Calculated properties

DFT (PBEsol) predicts that Mg_V in VLiSe2 (space group #160) (1 out of 7) (remark: doubtful: the cells may be in different spin or electronic states, so their differences needn't come from the stated change) has a substitution energy E_sub of 0.87 eV.

rev-vdW-DF2 gives Br substituting for Se (site 2 of 2) in W2SSe2Te (space group P3m1) (1 in 8) a substitution energy E_sub of 1.35 eV.

DFT-LDA gives Ga_Al[0] (site 3 of 3) in Al3GaN4 (space group #9) (32-atom cell, μ_i = μ_i(pure element)) (remark: doubtful: it includes the strain energy of another functional's geometry) a formation energy of 1.81 eV.

SevenNet-0 (machine-learned potential) predicts that ZrAgCu2LiSe4 (space group #111) (remark: doubtful: the cell and its end members may not have kept one structure) has a formation energy referenced to the P-43m phases of LiAg3ZrSe4 and LiCu3ZrSe4 of -15.07 meV atom⁻¹.